Relaxed structures from a DFT study of these cases:
- P on Si's site with added H near the interface of SiO2 on the polar faces of 4H-SiC
- P on Si's site near the interface of SiO2 on the polar faces of 4H-SiC

They can include metastable forms and reference structures, such as a clean host or a free molecule. Learned potentials proposed many of the starting structures, and made any amorphous part.

A periodic cell (C91H8O63PSi119, charge +1), relaxed in HSE06:
282
Lattice="11.0972 0 0 -0.4268 11.089 0 -0.8096 0.6209 25.9901" pbc="T T T"
C 4.058 4.633 0.514
C 3.166 7.623 0.638
C 7.962 1.046 0.744
C 4.934 1.633 0.66
C 0.968 5.299 0.734
C 6.153 6.862 0.714
C 8.271 9.031 0.714
C 10.85 0.113 0.781
C 1.886 2.38 0.775
C 10.012 3.05 0.806
C 7.03 3.889 0.791
C 9.183 6.067 0.816
C 0.18 8.289 0.818
C 5.304 9.816 0.793
C 2.317 10.56 0.773
Si 3.627 2.897 1.241
Si 2.75 5.85 1.177
Si 5.734 5.129 1.3
Si 4.873 8.085 1.338
Si 7.033 10.327 1.278
Si 1.458 0.66 1.391
Si 6.595 2.175 1.36
Si 0.605 3.578 1.395
Si 8.736 4.319 1.399
Si -0.228 6.584 1.445
Si 7.852 7.321 1.355
Si 1.893 8.818 1.351
Si 9.979 9.499 1.386
Si 4.033 11.043 1.369
Si 9.632 1.364 1.509
C 2.748 5.841 3.133
C 6.592 2.151 3.248
C 3.619 2.897 3.173
C 5.725 5.11 3.203
C 7.874 7.318 3.241
C 4.875 8.071 3.225
C 1.903 8.804 3.242
C 7.032 10.312 3.2
C 1.467 0.666 3.273
C 9.6 1.387 3.345
C 0.618 3.607 3.275
C 8.734 4.356 3.273
C -0.223 6.57 3.3
C 9.997 9.52 3.271
C 4.034 11.035 3.251
Si 5.308 3.386 3.846
Si 2.34 4.125 3.824
Si 4.445 6.339 3.822
Si 6.59 8.571 3.834
Si 6.169 0.428 3.864
Si 3.184 1.178 3.86
Si 0.209 1.894 3.926
Si 8.297 2.632 3.893
Si 10.443 4.842 3.895
Si 7.435 5.594 3.855
Si 1.496 7.07 3.853
Si 9.579 7.802 3.891
Si 3.604 9.307 3.865
Si 0.617 10.024 3.884
Si 8.723 10.749 3.903
C 2.342 4.124 5.741
C 4.451 6.341 5.731
C 6.588 8.565 5.738
C 6.168 0.416 5.76
C 3.183 1.171 5.767
C 0.2 1.895 5.803
C 8.295 2.63 5.776
C 5.311 3.381 5.751
C 10.441 4.847 5.776
C 7.439 5.595 5.751
C 1.492 7.072 5.753
C 9.581 7.805 5.777
C 3.605 9.304 5.763
C 0.62 10.027 5.782
C 8.721 10.752 5.787
Si 1.48 0.667 6.403
Si 9.577 1.394 6.384
Si 6.584 2.137 6.375
Si 3.611 2.891 6.386
Si 0.639 3.627 6.38
Si 8.726 4.359 6.37
Si 5.727 5.111 6.357
Si 2.761 5.843 6.38
Si -0.219 6.576 6.368
Si 7.861 7.326 6.358
Si 4.882 8.066 6.354
Si 1.906 8.796 6.386
Si 10.009 9.53 6.398
Si 7.012 10.277 6.393
Si 4.036 11.025 6.387
C -0.215 6.582 8.249
C 7.856 7.334 8.244
C 1.478 0.67 8.296
C 9.574 1.39 8.26
C 6.578 2.128 8.262
C 3.613 2.884 8.289
C 0.644 3.629 8.262
C 8.729 4.357 8.252
C 5.723 5.116 8.251
C 2.759 5.844 8.289
C 4.884 8.064 8.256
C 1.909 8.795 8.288
C 10.011 9.534 8.286
C 7.01 10.279 8.295
C 4.035 11.018 8.295
Si 10.039 3.105 8.847
Si 6.991 3.859 8.831
Si 9.159 6.114 8.82
Si 7.871 0.921 8.912
Si 4.883 1.651 8.937
Si 1.908 2.401 8.923
Si 4.03 4.604 8.915
Si 1.049 5.347 8.908
Si 6.155 6.838 8.868
Si 3.195 7.567 8.897
Si 0.197 8.299 8.897
Si 8.299 9.047 8.899
Si 5.305 9.775 8.902
Si 2.328 10.525 8.914
Si -0.666 11.267 8.906
C 10.049 3.094 10.709
C 6.976 3.859 10.683
C 9.147 6.124 10.67
C 7.864 0.919 10.824
C 1.905 2.41 10.831
C 4.034 4.601 10.824
C 1.053 5.353 10.819
C 6.119 6.873 10.801
C 3.251 7.582 10.84
C 0.205 8.29 10.79
C 8.299 9.046 10.796
C 5.293 9.721 10.843
C 2.325 10.525 10.804
C -0.671 11.274 10.799
C 4.883 1.636 10.868
Si 8.729 4.354 11.092
Si 1.465 0.679 11.409
Si 5.756 5.083 11.392
Si -0.264 6.562 11.399
Si 7.887 7.311 11.391
Si 1.894 8.813 11.425
Si 10.021 9.544 11.397
Si 7.032 10.276 11.444
Si 9.583 1.424 11.456
Si 6.601 2.167 11.455
Si 3.596 2.89 11.505
Si 0.602 3.622 11.459
Si 2.766 5.827 11.463
P 4.899 8.058 11.451
Si 4.006 10.996 11.49
C 8.736 4.336 12.814
C 1.473 0.677 13.263
C 5.816 5.078 13.259
C -0.29 6.53 13.296
C 7.898 7.265 13.273
C 4.914 8.049 13.314
C 1.872 8.795 13.29
C 10.014 9.555 13.264
C 7.016 10.28 13.321
C 9.578 1.45 13.43
C 6.617 2.178 13.383
C 0.559 3.625 13.408
C 2.78 5.857 13.358
C 4.017 10.977 13.402
C 3.579 2.92 13.464
Si 10.189 4.789 13.846
Si 7.637 5.431 13.791
Si 9.594 7.813 13.847
Si 8.353 2.88 13.877
Si 4.549 6.28 13.903
Si 1.413 7.07 13.897
Si 6.678 8.528 13.937
Si 0.612 10.05 13.888
Si 8.728 10.774 13.932
Si 6.168 0.432 13.971
Si 3.153 1.147 13.967
Si 0.221 1.872 13.995
Si 5.345 3.413 13.965
Si 2.237 4.192 14.049
Si 3.541 9.223 14.016
C 8.714 4.408 15.133
H 1.254 7.15 15.342
O 4.814 6.198 15.523
O 9.515 7.935 15.472
O 0.672 10.212 15.527
O 6.061 0.439 15.58
O 2.949 1.02 15.592
O 0.427 1.657 15.648
O 5.513 3.658 15.584
O 6.966 8.554 15.565
O 3.369 8.905 15.619
O 8.716 10.5 15.555
O 1.978 4.494 15.655
Si 8.462 8.993 16.125
Si 1.523 0.544 16.226
H 8.695 4.449 16.217
Si 5.188 4.947 16.511
H 10.399 1.79 17.108
Si 2.389 5.148 17.093
O 2.433 6.763 17.068
Si 3.086 8.248 17.104
Si 6.219 0.74 17.151
O 7.447 1.767 17.32
O 3.876 4.601 17.377
O 6.267 5.309 17.644
O 4.881 1.446 17.739
O 8.721 8.933 17.686
O 4.536 8.183 17.79
O 1.211 11.501 17.821
O 6.07 10.392 17.852
O 10.008 1.54 17.952
O 2.093 9.124 18.028
O 1.506 4.602 18.326
Si 8.598 2.155 18.389
O 8.705 3.777 18.498
Si 5.573 9.067 18.647
O 8.94 6.474 18.703
Si 8.378 7.976 18.941
Si 1.477 10.322 18.934
Si 4.549 2.219 19.131
O 6.768 8.065 19.056
Si 5.875 5.042 19.241
O 2.991 2.62 19.253
O 5.486 3.485 19.37
Si 8.691 5.066 19.482
Si 1.886 3.717 19.649
O 0.071 10 19.645
H 4.818 5.928 19.719
O 8.162 1.461 19.782
O 4.852 9.567 19.983
O 7.215 5.224 20.126
O 0.533 3.009 20.179
O 2.508 10.664 20.152
O 4.951 1.175 20.284
O 9.049 8.588 20.257
O 9.783 4.842 20.639
Si 4.054 10.776 20.67
Si 10.094 9.682 20.811
O 2.439 4.659 20.872
Si 8.675 1.159 21.279
Si -0.51 3.592 21.287
O 9.249 10.972 21.296
O 9.55 2.451 21.73
O 1.057 6.695 21.764
O -0.237 9.009 22.068
O 7.355 0.932 22.209
Si 1.658 5.244 22.175
O 4.52 10.687 22.218
O 0.418 4.213 22.481
Si 0.198 7.632 22.764
Si 5.627 11.529 23.067
O 9.977 6.788 23.223
O 2.536 5.493 23.511
O 5.227 1.569 23.843
O 1.148 7.919 24.049
O 8.832 4.462 24.131
O 4.122 3.7 24.245
O 9.755 2.033 24.34
O 5.075 5.995 24.329
O 3.934 8.187 24.288
O 6.676 8.247 24.306
O 6.165 10.652 24.3
O 2.628 1.584 24.386
O 2.38 10.118 24.353
O 8.711 10.378 24.36
O -0.001 11.251 24.355
Si 9.593 5.877 24.492
Si 3.68 5.174 24.615
Si 4.083 2.203 24.761
Si 5.316 7.516 24.835
Si 2.438 8.564 24.776
Si 7.313 9.675 24.847
Si 1.499 11.324 24.919
Si 9.631 11.63 24.907
Si 8.796 3.122 25.07
O -0.098 5.665 25.315
O 7.446 2.144 25.361
O 8.559 6.765 25.376
H 0.994 3.009 25.671
H 6.251 4.497 25.687
H -0.649 8.864 25.714
H 4.464 10.448 25.691

A periodic cell (C91H8O63PSi119, net moment 1 μB), relaxed in HSE06:
282
Lattice="11.0972 0 0 -0.4268 11.089 0 -0.8096 0.6209 25.9901" pbc="T T T"
C 4.056 4.631 0.515
C 3.164 7.622 0.639
C 7.961 1.045 0.745
C 4.933 1.631 0.66
C 0.966 5.298 0.735
C 6.151 6.861 0.714
C 8.269 9.03 0.713
C 10.848 0.112 0.781
C 1.884 2.379 0.775
C 10.011 3.049 0.806
C 7.029 3.888 0.792
C 9.181 6.066 0.816
C 0.179 8.288 0.817
C 5.302 9.815 0.793
C 2.315 10.559 0.773
Si 3.625 2.895 1.246
Si 2.748 5.849 1.182
Si 5.732 5.127 1.304
Si 4.872 8.084 1.342
Si 7.031 10.325 1.283
Si 1.456 0.66 1.394
Si 6.594 2.174 1.365
Si 0.604 3.577 1.399
Si 8.734 4.318 1.403
Si -0.229 6.582 1.447
Si 7.85 7.32 1.358
Si 1.891 8.817 1.355
Si 9.977 9.498 1.389
Si 4.032 11.041 1.373
Si 9.63 1.363 1.513
C 2.747 5.84 3.133
C 6.591 2.148 3.248
C 3.618 2.895 3.172
C 5.724 5.109 3.203
C 7.872 7.317 3.24
C 4.874 8.07 3.225
C 1.901 8.803 3.241
C 7.03 10.31 3.2
C 1.466 0.666 3.272
C 9.599 1.385 3.345
C 0.617 3.606 3.275
C 8.732 4.354 3.273
C -0.225 6.569 3.299
C 9.995 9.519 3.268
C 4.032 11.034 3.25
Si 2.339 4.123 3.83
Si 4.444 6.338 3.828
Si 6.588 8.569 3.84
Si 6.168 0.426 3.87
Si 3.182 1.175 3.865
Si 0.208 1.892 3.93
Si 8.295 2.63 3.899
Si 5.306 3.385 3.851
Si 10.442 4.841 3.9
Si 7.434 5.592 3.86
Si 1.494 7.069 3.857
Si 9.578 7.801 3.894
Si 3.603 9.305 3.87
Si 0.614 10.024 3.886
Si 8.721 10.747 3.908
C 2.341 4.122 5.74
C 7.439 5.593 5.749
C 4.45 6.339 5.731
C 6.587 8.562 5.738
C 6.166 0.413 5.761
C 3.182 1.168 5.766
C 0.198 1.894 5.803
C 8.293 2.629 5.777
C 5.31 3.378 5.75
C 10.44 4.846 5.776
C 1.491 7.069 5.751
C 9.582 7.804 5.774
C 3.604 9.301 5.763
C 0.617 10.027 5.778
C 8.718 10.75 5.788
Si 1.479 0.665 6.407
Si 9.575 1.392 6.391
Si 6.582 2.135 6.382
Si 3.61 2.888 6.391
Si 0.637 3.626 6.386
Si 8.724 4.358 6.377
Si 5.727 5.109 6.365
Si 2.76 5.841 6.388
Si -0.219 6.575 6.374
Si 7.862 7.324 6.361
Si 4.881 8.063 6.366
Si 1.903 8.795 6.388
Si 10.007 9.528 6.403
Si 7.009 10.273 6.403
Si 4.035 11.021 6.396
C 5.724 5.114 8.25
C -0.215 6.58 8.248
C 7.858 7.331 8.236
C 1.476 0.668 8.295
C 9.571 1.387 8.261
C 6.577 2.124 8.262
C 3.612 2.88 8.286
C 0.642 3.627 8.262
C 8.727 4.355 8.252
C 2.757 5.842 8.287
C 4.882 8.06 8.259
C 1.904 8.796 8.277
C 10.009 9.532 8.285
C 7.006 10.274 8.298
C 4.034 11.013 8.295
Si 6.988 3.856 8.842
Si 9.158 6.112 8.825
Si 7.867 0.915 8.92
Si 4.881 1.647 8.944
Si 1.908 2.4 8.927
Si 10.037 3.103 8.852
Si 4.03 4.602 8.922
Si 1.05 5.346 8.918
Si 6.16 6.837 8.88
Si 3.188 7.57 8.907
Si 0.197 8.297 8.902
Si 8.295 9.043 8.905
Si 5.3 9.767 8.929
Si 2.327 10.521 8.917
Si -0.668 11.264 8.911
C 10.047 3.09 10.71
C 6.972 3.856 10.687
C 9.15 6.12 10.672
C 7.862 0.911 10.826
C 1.905 2.408 10.83
C 4.034 4.593 10.817
C 1.059 5.351 10.819
C 6.141 6.861 10.792
C 3.223 7.585 10.826
C 0.2 8.289 10.791
C 8.296 9.042 10.798
C 2.321 10.524 10.804
C -0.672 11.271 10.799
C 4.882 1.63 10.869
C 5.283 9.696 10.853
Si 8.723 4.351 11.093
Si 1.467 0.677 11.41
Si 5.74 5.103 11.407
Si -0.26 6.556 11.399
Si 7.884 7.307 11.394
Si 1.894 8.808 11.423
Si 10.016 9.541 11.398
Si 7.015 10.26 11.446
Si 9.579 1.419 11.455
Si 6.599 2.167 11.453
Si 3.598 2.891 11.503
Si 0.605 3.625 11.457
Si 2.797 5.84 11.477
P 4.878 7.961 11.503
Si 4.012 10.98 11.488
C 8.741 4.333 12.815
C 1.472 0.675 13.264
C 5.834 5.067 13.268
C -0.291 6.528 13.295
C 7.897 7.265 13.282
C 1.877 8.794 13.292
C 10.016 9.554 13.264
C 7.019 10.278 13.324
C 9.579 1.449 13.427
C 6.619 2.172 13.382
C 0.562 3.622 13.406
C 2.763 5.857 13.363
C 4.92 8.067 13.358
C 4.015 10.981 13.4
C 3.581 2.922 13.462
Si 10.194 4.787 13.842
Si 7.64 5.426 13.793
Si 4.547 6.285 13.847
Si 9.594 7.809 13.844
Si 8.354 2.878 13.873
Si 1.413 7.067 13.897
Si 6.669 8.535 13.95
Si 0.615 10.044 13.884
Si 8.729 10.772 13.924
Si 6.167 0.425 13.963
Si 3.156 1.15 13.958
Si 0.22 1.871 13.989
Si 5.351 3.412 13.963
Si 2.238 4.197 14.043
Si 3.555 9.226 14.024
C 8.726 4.403 15.132
H 1.245 7.157 15.342
O 4.797 6.18 15.497
O 9.532 7.939 15.473
O 0.672 10.21 15.528
O 6.06 0.441 15.578
O 2.948 1.026 15.588
O 0.421 1.653 15.648
O 5.507 3.639 15.59
O 6.984 8.554 15.58
O 3.35 8.926 15.635
O 8.727 10.506 15.553
O 1.984 4.479 15.66
Si 8.479 8.997 16.119
Si 1.525 0.544 16.214
H 8.71 4.443 16.216
Si 5.182 4.949 16.486
Si 6.214 0.744 17.141
H 10.39 1.764 17.086
Si 2.397 5.146 17.085
O 2.432 6.761 17.075
Si 3.081 8.248 17.101
O 7.441 1.772 17.324
O 3.884 4.604 17.385
O 6.266 5.308 17.626
O 4.877 1.447 17.738
O 8.74 8.943 17.686
O 4.531 8.185 17.795
O 1.215 11.499 17.815
O 10.008 1.545 17.945
O 6.067 10.401 17.855
O 2.089 9.112 18.044
O 1.512 4.606 18.326
Si 8.599 2.157 18.382
O 8.708 3.779 18.502
Si 5.573 9.071 18.638
O 8.945 6.479 18.704
Si 8.384 7.985 18.931
Si 1.479 10.324 18.928
O 6.774 8.074 19.048
Si 4.55 2.223 19.126
Si 5.869 5.047 19.216
O 2.991 2.62 19.262
O 5.486 3.489 19.371
Si 8.685 5.072 19.477
Si 1.887 3.722 19.644
H 4.816 5.934 19.7
O 0.075 10.012 19.653
O 8.171 1.464 19.78
O 4.861 9.569 19.984
O 7.206 5.233 20.111
O 2.512 10.669 20.148
O 0.53 3.019 20.178
O 4.955 1.18 20.282
O 9.051 8.591 20.255
O 9.771 4.847 20.644
Si 4.058 10.78 20.662
Si 10.094 9.685 20.809
O 2.438 4.66 20.875
Si 8.677 1.163 21.276
Si -0.514 3.599 21.284
O 9.248 10.973 21.301
O 9.552 2.454 21.731
O 1.056 6.697 21.765
O -0.241 9.01 22.069
O 7.355 0.938 22.207
Si 1.656 5.245 22.175
O 4.52 10.692 22.213
O 0.413 4.218 22.48
Si 0.196 7.633 22.765
Si 5.627 11.532 23.063
O 9.975 6.788 23.225
O 2.533 5.492 23.513
O 5.226 1.571 23.844
O 1.145 7.92 24.05
O 8.832 4.46 24.131
O 4.118 3.699 24.245
O 9.754 2.031 24.341
O 5.071 5.995 24.328
O 3.931 8.185 24.288
O 6.672 8.247 24.306
O 6.165 10.652 24.294
O 2.629 1.581 24.385
O 2.377 10.116 24.353
O 8.709 10.378 24.36
O -0.002 11.252 24.355
Si 9.592 5.876 24.494
Si 3.676 5.173 24.618
Si 4.082 2.202 24.764
Si 5.313 7.515 24.838
Si 2.436 8.563 24.78
Si 7.311 9.676 24.849
Si 1.497 11.323 24.922
Si 9.63 11.629 24.909
Si 8.795 3.121 25.073
O -0.099 5.666 25.314
O 7.445 2.143 25.361
O 8.554 6.762 25.375
H 0.992 3.009 25.671
H 6.25 4.495 25.688
H -0.651 8.863 25.713
H 4.464 10.447 25.691

A periodic cell (C91H8O63PSi119, charge -1), relaxed in HSE06:
282
Lattice="11.0972 0 0 -0.4268 11.089 0 -0.8096 0.6209 25.9901" pbc="T T T"
C 4.057 4.635 0.514
C 3.164 7.625 0.638
C 7.962 1.049 0.743
C 4.934 1.634 0.658
C 0.967 5.301 0.734
C 6.152 6.864 0.713
C 8.27 9.033 0.711
C 10.848 0.115 0.779
C 1.885 2.382 0.772
C 10.013 3.054 0.803
C 7.03 3.892 0.79
C 9.182 6.069 0.815
C 0.18 8.291 0.815
C 5.303 9.818 0.79
C 2.316 10.562 0.771
Si 3.626 2.898 1.248
Si 2.749 5.852 1.186
Si 5.733 5.13 1.308
Si 4.873 8.087 1.345
Si 7.031 10.328 1.286
Si 1.457 0.663 1.396
Si 6.595 2.177 1.366
Si 0.606 3.58 1.401
Si 8.735 4.321 1.405
Si -0.228 6.585 1.449
Si 7.851 7.323 1.361
Si 1.892 8.82 1.358
Si 9.979 9.501 1.39
Si 4.033 11.044 1.375
Si 9.631 1.367 1.513
C 2.749 5.844 3.131
C 6.592 2.152 3.245
C 3.619 2.899 3.169
C 5.725 5.112 3.202
C 7.873 7.32 3.239
C 4.875 8.073 3.223
C 1.903 8.806 3.239
C 7.032 10.314 3.198
C 4.033 11.037 3.247
C 1.466 0.669 3.268
C 9.6 1.389 3.342
C 0.618 3.61 3.273
C 8.733 4.358 3.271
C -0.224 6.572 3.297
C 9.997 9.522 3.265
Si 2.341 4.127 3.833
Si 4.446 6.342 3.835
Si 6.589 8.573 3.845
Si 6.169 0.429 3.873
Si 3.183 1.179 3.866
Si 0.209 1.896 3.932
Si 8.296 2.633 3.902
Si 5.308 3.388 3.855
Si 10.443 4.844 3.903
Si 7.435 5.595 3.864
Si 1.495 7.072 3.861
Si 9.579 7.805 3.897
Si 3.605 9.308 3.876
Si 0.616 10.027 3.89
Si 8.724 10.751 3.91
C 5.311 3.381 5.748
C 2.343 4.127 5.737
C 7.44 5.596 5.748
C 4.452 6.345 5.731
C 1.492 7.073 5.75
C 6.588 8.566 5.736
C 6.168 0.416 5.756
C 3.182 1.173 5.758
C 0.2 1.898 5.799
C 8.295 2.632 5.775
C 10.441 4.849 5.775
C 9.584 7.807 5.773
C 3.606 9.304 5.761
C 0.62 10.03 5.776
C 8.723 10.754 5.781
Si 1.482 0.669 6.41
Si 9.577 1.395 6.395
Si 6.583 2.136 6.389
Si 3.611 2.891 6.394
Si 0.64 3.629 6.389
Si 8.725 4.361 6.382
Si 5.727 5.113 6.372
Si 2.762 5.846 6.394
Si -0.217 6.578 6.38
Si 7.862 7.328 6.368
Si 4.884 8.07 6.383
Si 1.906 8.799 6.395
Si 10.009 9.532 6.407
Si 7.014 10.277 6.407
Si 4.035 11.026 6.401
C 5.725 5.117 8.248
C -0.213 6.582 8.249
C 7.86 7.334 8.235
C 1.478 0.671 8.292
C 9.576 1.392 8.258
C 6.578 2.125 8.261
C 3.612 2.885 8.28
C 0.645 3.63 8.258
C 8.729 4.358 8.251
C 2.76 5.848 8.285
C 4.888 8.074 8.267
C 1.907 8.798 8.276
C 10.012 9.535 8.284
C 7.016 10.279 8.281
C 4.03 11.022 8.28
Si 6.987 3.856 8.848
Si 9.158 6.117 8.829
Si 7.871 0.914 8.927
Si 1.91 2.402 8.928
Si 10.04 3.107 8.854
Si 4.031 4.605 8.924
Si 1.054 5.348 8.924
Si 6.157 6.846 8.889
Si 3.199 7.579 8.916
Si 0.201 8.301 8.905
Si 8.292 9.05 8.908
Si 2.336 10.525 8.919
Si -0.665 11.268 8.911
Si 4.88 1.646 8.951
Si 5.31 9.796 8.971
C 10.053 3.096 10.708
C 6.977 3.843 10.687
C 9.152 6.124 10.673
C 7.89 0.925 10.828
C 1.904 2.409 10.828
C 4.029 4.59 10.811
C 1.053 5.339 10.819
C 6.176 6.817 10.781
C 3.175 7.568 10.814
C 0.203 8.293 10.791
C 8.296 9.049 10.795
C 5.318 9.829 10.801
C 2.33 10.53 10.801
C -0.666 11.275 10.797
C 4.871 1.657 10.871
Si 8.721 4.351 11.09
Si 1.475 0.675 11.405
Si 9.585 1.427 11.448
Si 6.604 2.158 11.444
Si 5.742 5.089 11.417
Si -0.255 6.554 11.394
Si 7.88 7.315 11.391
Si 1.905 8.815 11.42
Si 10.013 9.543 11.39
Si 6.979 10.269 11.419
Si 3.599 2.898 11.497
Si 0.603 3.625 11.454
Si 2.797 5.837 11.487
Si 4.055 10.971 11.459
P 4.774 7.543 11.685
C 8.744 4.333 12.812
C 1.474 0.675 13.262
C 5.85 5.042 13.283
C -0.294 6.529 13.293
C 7.893 7.267 13.283
C 1.882 8.794 13.292
C 10.017 9.554 13.259
C 7.025 10.279 13.319
C 9.584 1.449 13.422
C 6.623 2.162 13.378
C 0.559 3.617 13.407
C 2.733 5.843 13.373
C 4.017 10.986 13.395
C 3.579 2.924 13.461
C 4.921 8.081 13.462
Si 10.195 4.785 13.838
Si 7.639 5.422 13.791
Si 4.54 6.275 13.804
Si 9.591 7.81 13.836
Si 3.163 1.149 13.948
Si 8.355 2.874 13.864
Si 1.409 7.066 13.896
Si 0.618 10.043 13.876
Si 8.727 10.774 13.912
Si 6.169 0.418 13.951
Si 0.22 1.868 13.984
Si 5.356 3.396 13.964
Si 2.232 4.191 14.046
Si 6.669 8.543 13.956
Si 3.555 9.239 14.032
C 8.73 4.398 15.128
H 1.234 7.164 15.342
O 4.752 6.118 15.487
O 9.541 7.943 15.469
O 0.669 10.209 15.523
O 8.741 10.515 15.549
O 6.065 0.436 15.575
O 2.949 1.027 15.583
O 0.419 1.65 15.649
O 5.503 3.592 15.6
O 6.997 8.565 15.591
O 1.976 4.462 15.671
O 3.322 8.958 15.654
Si 8.493 9.007 16.111
Si 1.528 0.541 16.202
H 8.715 4.437 16.213
Si 5.166 4.913 16.474
Si 6.209 0.75 17.131
H 10.386 1.744 17.067
Si 2.402 5.136 17.084
O 2.439 6.751 17.084
Si 3.074 8.244 17.096
O 7.435 1.778 17.328
O 3.879 4.571 17.402
O 6.257 5.283 17.614
O 4.872 1.454 17.737
O 8.757 8.952 17.683
O 4.527 8.189 17.792
O 1.221 11.489 17.808
O 10.009 1.551 17.935
O 6.06 10.413 17.863
O 2.079 9.089 18.063
O 1.511 4.606 18.332
Si 8.6 2.159 18.374
O 8.71 3.78 18.505
Si 5.571 9.074 18.629
O 8.946 6.484 18.703
Si 8.387 7.993 18.92
Si 1.479 10.319 18.922
O 6.778 8.08 19.035
Si 4.545 2.222 19.126
Si 5.859 5.043 19.201
O 2.985 2.61 19.279
O 5.477 3.488 19.393
Si 8.677 5.077 19.472
Si 1.884 3.721 19.645
H 4.812 5.937 19.684
O 0.074 10.022 19.656
O 8.178 1.467 19.777
O 4.865 9.561 19.986
O 7.197 5.238 20.099
O 2.513 10.664 20.147
O 0.524 3.024 20.182
O 4.957 1.173 20.277
O 9.048 8.596 20.252
O 9.759 4.853 20.647
Si 4.06 10.773 20.656
Si 10.091 9.689 20.806
O 2.435 4.656 20.881
Si 8.676 1.166 21.273
Si -0.523 3.606 21.283
O 9.246 10.976 21.305
O 9.547 2.458 21.735
O 1.056 6.699 21.766
O -0.244 9.011 22.067
O 7.352 0.941 22.202
Si 1.653 5.245 22.176
O 4.518 10.691 22.21
O 0.405 4.224 22.482
Si 0.195 7.636 22.764
Si 5.624 11.534 23.058
O 9.974 6.791 23.224
O 2.529 5.492 23.515
O 5.224 1.573 23.839
O 1.146 7.924 24.047
O 8.834 4.462 24.128
O 4.119 3.702 24.243
O 9.755 2.035 24.34
O 5.068 5.999 24.324
O 3.93 8.189 24.287
O 6.669 8.252 24.303
O 6.166 10.655 24.289
O 2.63 1.583 24.383
O 2.376 10.119 24.351
O 8.709 10.382 24.358
O -0.002 11.256 24.352
Si 9.592 5.878 24.494
Si 3.675 5.175 24.62
Si 4.082 2.205 24.765
Si 5.312 7.519 24.839
Si 2.436 8.566 24.782
Si 7.31 9.68 24.849
Si 1.497 11.327 24.923
Si 9.63 11.632 24.91
Si 8.796 3.124 25.073
O -0.098 5.673 25.312
O 7.445 2.147 25.357
O 8.551 6.763 25.372
H 0.993 3.012 25.669
H 6.251 4.5 25.686
H -0.649 8.866 25.711
H 4.465 10.45 25.688
